Computed values

According to r2SCAN meta-GGA, Li2IrPtCd2In2 (No. 115) has an Ir 5d contribution to N(E_F) in states per eV per Ir atom of 0.62, a Pt 5d contribution to N(E_F) in states per eV per Pt atom of 0.22, a Cd 4d contribution to N(E_F) in states per eV per Cd atom of 0.012, an In 5s contribution to N(E_F) in states per eV per In atom of 0.062 and an In 5p contribution to N(E_F) in states per eV per In atom of 0.49.
At the r2SCAN meta-GGA level, La3Ni4Ga7 (No. 12) shows a density of states at the Fermi level of 0.55 per eV per atom.
At the r2SCAN meta-GGA level, Ti2Rh3Ir3 (No. 47) shows a Ti 3d contribution to N(E_F) in states per eV per Ti atom of 0.50, a Rh 4d contribution to N(E_F) in states per eV per Rh atom of 0.58 and an Ir 5d contribution to N(E_F) in states per eV per Ir atom of 0.65.
According to r2SCAN meta-GGA, ordered YCuGe0.5Si0.5 (No. 187) has a main component V_zz of the EFG tensor at Si of 0.09 ×10²¹ V/m² and a η_Q(Si) of 0.00.